BEEF-vdW gives TiNiPtAl (No. 216) (8 GPa) a computed band gap of 0.00 eV.